Computed values

| Formula | Symmetry | measured | Theory | Remark | Result |
|---|---|---|---|---|---|
| FeSb$_{2}$O$_{4}$ | P4$_{2}$/mbc, no. 135 | - | PBE0 | the highest polar mode's | TO phonon at Γ 711 cm⁻¹ |
| orthorhombic TbMnO$_{3}$ | - | - | B3LYP | the highest polar mode's | TO phonon at Γ 570 cm⁻¹ |
| C | Fd-3m, no. 227 | zone-centre TO phonon 1332 cm⁻¹ (diamond, first-order Raman shift), zone-centre LO phonon 39.96 THz (diamond) | rVV10 | - | TO phonon at Γ 1283 cm⁻¹; LO phonon at Γ 1283 cm⁻¹ |
| double perovskite Ba$_{2}$MgWO$_{6}$ | Fm-3m, no. 225 | - | GGA-PBE | the highest polar mode's | TO phonon at Γ 568 cm⁻¹ |
| LiYF$_{4}$ | I4$_{1}$/a, no. 88 | - | HSE06+D3 | the highest polar mode's | TO phonon at Γ 458 cm⁻¹ |
| zinc-blende CuCl | F-43m | zone-centre TO phonon 161 cm⁻¹ (zincblende) | HSE06 hybrid DFT | - | TO phonon at Γ 146 cm⁻¹ |
| rock salt NbC | Fm-3m, no. 225 | zone-centre TO phonon 17 THz (zone-centre optical mode, TO and LO not distinguished) | r2SCAN+rVV10 | - | TO phonon at Γ 519 cm⁻¹ |
| γ-CuBr | F-43m | zone-centre TO phonon 127 cm⁻¹ | vdW-DF3-opt2 | - | TO phonon at Γ 133 cm⁻¹ |